{"formula": "monoclinic ordered GaSe0.5S0.5", "sg": "P21/m, No. 11", "xc": "DFT-LDA", "volume [Å³ per atom]": 22.3}